formula  space group  theory  adsorption energy of whole N2 in RPBE [eV]
La2GeSi(001) surface  No. 11  RPBE  -0.38